Simulation summary

Q: What does rev-vdW-DF2 give for Ir(hfac)(CO)2 adsorbed on Ir(111) precovered with 5.6 CO per nm² (1.61 nm² cell, hfac: hexafluoroacetylacetonate)?
A: The r_max(C–C), adsorbate-internal bonds is 1.55 Å and the maximum C-F bond length within the adsorbate is 1.36 Å.

Task: estimate the rev-vdW-DF2 result for the band of the O-H stretch of OH bonded to Hf (the 3rd highest in wavenumber of 3 such; one mode per cell) at the reacting site before the step Hf-O-H* + SiH(NMe2)3 → Hf-O-SiH(NMe2)2* + HNMe2 (earlier: HfCl4 binds at O-H and loses Cl as HCl, then H2O replaces the grafted group's Cl with OH, releasing HCl (three times)) on α-cristobalite SiO2(101) with 4.9 single silanols per nm² (1.6 nm² cell) (remark: such values missed their lab check in r2SCAN+rVV10).
Answer: ω_harm 3683 1/cm

Task: estimate the rev-vdW-DF2//r2SCAN+rVV10 result for the reaction AlCl3(CH3CN)* + 3 H* (on O) → Al vacancy holding 3 H + AlCl3(CH3CN)(g) at a top Al atom (originally bonded to 3 O) on clean α-Al₂O₃(0001) (surface unit cell of 1.37 nm²) (remark: not checked against measurements; a state may be metastable).
Answer: desorption energy of the etching product 2.63 eV

Q: What does r2SCAN on HSE06 geometries give for the Sc-Ta pair (Sc_Hf–Ta_Hf) in ZrHfO₄ (Pc) (polar orthorhombic phase, Hf and Zr in alternate (001) planes, charge +1, spin 1/2, about C1 symmetry, nucleus: O with 2 Zr at 2.04 to 2.15 Å and 1 Hf at 2.15 Å, 2.76 Å from the atom with the most spin)?
A: The ¹⁷O NQCC is 2.02 MHz and the Voronoi spin population of the atom is 0.027 electrons.

Q: What does GGA-PBEsol give for HfO₂ in the tetragonal P42/nmc structure with Lu replacing 6.25% of the cations, charge-balanced by vacancies on 1.56% of the O sites (epitaxial constraint: polar phase (111), biaxial strain -2%, orientation of lowest energy for this phase, 1 SQS, Hf₃₀Lu₂O₆₃) (remark: not checked against measurements; the tetragonal cell is distorted, and is tetragonal only on average)?
A: The calculated bandgap (counting any defect levels) is 4.23 eV.

Q: What does r2SCAN+rVV10 give for a Cl atom (bonded to Si and Co of the surface) of reacted WOCl4 (split into Cl2OW (on Co and Si), Cl (on Si) and Cl (on Co and Si)) on bare CoSi2(111), ending in a Si-Co-Si trilayer (coverage 0.91 per nm²) (remark: other products may be lower)?
A: The Cl–Si(surf) bond length is 2.20 Å, the Cl–Co(surf) bond length is 2.36 Å and the Δz above the uppermost heavy atom of the adsorbate-free surface is 1.7 Å.

Task: estimate the PBEsol at r2SCAN's lattice result for the Al-N pair (Al_La–N_O) in hexagonal La₂O₃ (P-3m1) (charge +4, at a 4-fold site of O, C1 symmetry, local vibrational mode: the highest of 6) (remark: its lab check passed, but had no case like this).
Answer: harmonic vibrational wavenumber 1161 1/cm

Q: What does r2SCAN+rVV10//rev-vdW-DF2 give for the reaction Al(CH3)(Cp)* → Al(Cp)* + CH3* on Al-terminated Ni2Al3(10-11) (remark: the same calculation in rev-vdW-DF2 missed its lab check; the barrier may be too low, as DFT didn't follow the whole path)?
A: The activation energy (Ea) relative to the adsorbed reactant state is 0.44 eV.

Task: estimate the HSE06 ΔSCF result for a C atom (bonded to 1 C at 1.64 Å and 3 Si at 1.91 to 1.94 Å; 1.5 Å from the defect's centre; 1.3 Å into the 4H-SiC from the interface at the Si face (0001) of 4H-SiC) at a regular C-C bond with added NH (charge 0; 0.1 Å into the 4H-SiC from the interface at the Si face (0001) of 4H-SiC) in a stack of SiO2 on the polar faces of 4H-SiC (model 4) (remark: atoms' shifts narrowly missed their lab check; one small model of the interface; a bond of the stack has broken; the named bond stays whole, and another breaks).
Answer: change in the same atom's C 1s binding energy on introducing the defect -0.09 eV

Q: What does optB88-vdW//rev-vdW-DF2 give for CH3OH adsorbed on Rh(111) precovered with 1.9 (EtCp) per nm² (1.57 nm² cell) (remark: the same calculation in rev-vdW-DF2 missed its lab check on clean surfaces; the clean surface's cell may differ in width; it binds differently on the clean surface)?
A: The change in adsorption energy relative to the clean surface (positive = weaker binding) is 0.01 eV.

Q: What does G0W0@ωB97X-D3(BJ)//ωB97X-D3(BJ) give for gaseous IrO2Br2 (name: dibromodioxoiridium) (remark: not checked against measurements)?
A: The binding energy of occupied level 1 counted down from the HOMO, degenerate levels counted once is 9.7 eV, the binding energy of occupied level 2 counted down from the HOMO, degenerate levels counted once is 10.1 eV, the binding energy of occupied level 3 counted down from the HOMO, degenerate levels counted once is 11.0 eV, the binding energy of occupied level 4 counted down from the HOMO, degenerate levels counted once is 11.0 eV, the binding energy of occupied level 5 counted down from the HOMO, degenerate levels counted once is 11.3 eV and the binding energy of occupied level 6 counted down from the HOMO, degenerate levels counted once is 11.5 eV.

Q: What does ωB97X-D3(BJ) give for the transition state for the gas-phase protolysis reaction MoF₅ + HCOOH → Mo(HCOO)F₄ + HF (doublet reaction channel)?
A: The distance between the H and F atoms of the bond being made is 0.94 Å and the Mayer bond order between the bond-forming H and F atoms is 0.94.

Task: estimate the r2SCAN on r2SCAN+rVV10 geometries result for a Cl atom (in CH2AlCl; bonded to Al) of reacted AlMe2Cl (split into CH2AlCl (on C), CH3 (on C) and H (on C)) on clean diamond(100)-(2×1) surface with symmetric dimers (adsorption density 0.99 nm⁻²) (remark: other products may be lower).
Answer: atoms-in-molecules (AIM) charge on Cl in the ground state -0.81 e, Bader charge of Cl with the core hole (hole charge included) 0.01 e and Bader electron gain ΔN of the adsorbate in response to core ionization (overestimates the transferred charge) 0.28

Task: estimate the rev-vdW-DF2 result for the band of the Si-H stretch of SiH2 bonded to two O (the lower in wavenumber of 2 such; one mode per cell) at the reacting site after the step O-H* + O-SiH2(NHtBu)* → (O)2SiH2* + tBuNH2 (earlier: SiH2(NHtBu)2 binds at O-H and loses NHtBu as tBuNH2) on a-InGaZnO₄ (6.9 OH/nm²) (1.2 nm² supercell) (remark: not checked against measurements; one small patch, and a learned potential made the glass; the product may have lower forms).
Answer: infrared band strength per cell for out-of-plane polarisation 12 km/mol

Q: What does HSE06 hybrid DFT give for interstitial Cl atom in the vicinity of the a-Al₂O₃/a-InGa₃Zn₂O₈ interface (1.3 Å inside amorphous InGa₃Zn₂O₈ from interface 2, 1×Ga + 1×In + 1×Zn bonding in charge state +1, 1×Ga + 1×Zn in charge state -1) (remark: one site in one model; the defect moves or rebonds away from this site)?
A: The net spin moment, q = 0 is 1 Bohr magnetons, the nearest-neighbor distance of the Cl atom, to In, charge state 0 is 2.553 Å, the Q(Cl) from IAO analysis, charge state 0 is -0.31 e and the largest Hirshfeld-projected spin on any one atom, an O atom, charge state 0 is 0.63 Bohr magnetons.

Q: What does r2SCAN+rVV10 give for the reaction 1/2 O2(g) → O(surface) on (010) surface of NiSi (indexed in Pnma with b as the shortest axis), initially clean, following adsorption of 21.3 oxygen atoms per nm² (surface unit cell of 1.13 nm²) (remark: not checked against measurements; a rebuilt layer, which a real surface needn't reach; the starting surface has a lower form)?
A: The mean energy of reaction for building up this coverage from zero is -4.03 eV and the coverage-averaged reaction energy, 14.2 nm⁻² → this coverage is -3.84 eV.

Q: What does r2SCAN on r2SCAN+rVV10 geometries give for an unsupported (101) nanosheet comprising 8 cationic layers of orthorhombic Pca21-ZrO₂ (polar c axis, 3 O adsorbed as peroxide per 37 Å² cell on each surface) (remark: not checked against measurements; includes the effect of the field from its faces' net charge; the bare film is only metastable)?
A: The ΔE per O added as peroxide (from bare film + O₂, ΔE < 0 favourable) is 0.253 eV.

Task: estimate the transition-state theory on rev-vdW-DF2//r2SCAN+rVV10 result for the reaction Cl* + H* → HCl (ligand's removal by adsorbed hydrogen; following HCl → Cl* + H*) on unpassivated Cu(111) surface (surface cell area 0.88 nm²) (remark: not checked against measurements).
Answer: common logarithm of the reaction rate constant over the barrier (s⁻¹) at T = 100 °C -2.6, common logarithm of the reaction rate constant over the barrier (s⁻¹) at T = 200 °C 0.9, common logarithm of the reaction rate constant over the barrier (s⁻¹) at T = 300 °C 3.2 and common logarithm of the reaction rate constant over the barrier (s⁻¹) at T = 400 °C 4.8

Task: estimate the r2SCAN on r2SCAN+rVV10 geometries result for HfS₂ (P-3m1) with 1.04% of the S sites occupied by As (3.1×10²⁰ cm⁻³) (layered bulk crystal, periodic neutral dopants, pristine r2SCAN+rVV10 cell, no SOC) (remark: not checked against measurements; the valence band edge is ill-defined).
Answer: calculated mean energy of the second-lowest minority-spin in-gap impurity band relative to the VBM 0.64 eV, calculated energy of the bottom of the second-lowest minority-spin in-gap impurity band above the valence-band maximum 0.61 eV, calculated E_top of the second-lowest minority-spin gap impurity band, referenced to EV 0.67 eV, fractional occupancy of the second-lowest impurity band in the band gap, minority spin 0.0 %, arsenic fraction of the 2nd-lowest minority-spin impurity band in the gap 33 % and proportion of the second-lowest in-gap impurity band localised on the neighbours of As (minority spin) 21 %

Q: What does r2SCAN meta-GGA give for amorphous gallium zinc oxide (1:5 Ga:Zn) with one O replaced by F (mean across sites) (remark: a learned potential made the glass; not checked against measurements)?
A: The Fermi level, counted upwards from the conduction band minimum, at which the ion takes two electrons and parts into a neutral O vacancy and a distant ion (charge +1) is 0.47 eV.

Task: estimate the r2SCAN + harmonic transition-state theory result for Cl hopping between interstitial positions in IrO₂ (P4₂/mnm) (parallel to [001], the direction of highest diffusivity, in Cl₂ gas at 1 bar, treated as a dilute solid solution with no compound phases, at equilibrium Cl replaces one O and pushes it off its site) (remark: not checked against measurements; one saddle of the network is mostly a move of host atoms, with an assumed prefactor; an unconverged hop may be higher; a lower path may have been missed; reaching this path from the most stable site may cost more).
Answer: log10 P (permeability in atoms/m/s, T = 100 °C) -75.1, log10 P (permeability in atoms/m/s, T = 400 °C) -33.9 and log10 P (permeability in atoms/m/s, T = 800 °C) -14.8

Q: What does GGA-PBEsol give for N at a vacancy of Al near Al on Hf's site in HfAl (Cmcm) (remark: not checked against measurements)?
A: The formation energy relative to that of interstitial N next to a vacancy of Hf is -0.49 eV.

Q: What does r2SCAN+rVV10 give for a loss peak (mostly the S-H stretch of hydrogen-bonded SH2 bonded to Zn; the higher in wavenumber of 2 such) in the infrared difference spectrum (after less before, reacting groups only, field normal to the surface, 20 cm-1 line width) of the step S-H* + MoO2Cl2 → S-MoO2Cl* + HCl on (110) face of zinc-blende ZnS covered with one H₂S per outermost zinc atom, with one in three molecules dissociated into SH and H (1.2 nm² supercell) (remark: not checked against measurements; the product may have lower forms)?
A: The per-cell reduction in infrared intensity IIR, from peak height as a single-line equivalent is 35 km/mol.

Task: estimate the r2SCAN-D4//ωB97X-D3(BJ) result for the gas-phase ligand exchange MoCp2Cl2 + AlH3 → MoHCpCl2 + AlH2Cp (remark: not checked against measurements).
Answer: H(products) − H(reactants) at 298 K 15.9 kJ mol⁻¹